Calculated properties

Within r2SCAN+rVV10, AgCuAl (1 0 0) [Imm2] (t_film = 9.1 Å) is found to have an average DOS within approximately ±0.2 eV of the Fermi level of 0.373 states/eV per atom.
BaZrFe4P4 [C2/m] was studied in DFT-PBE, where its average DOS within approximately ±0.2 eV of the Fermi level equals 0.624 states/eV per atom.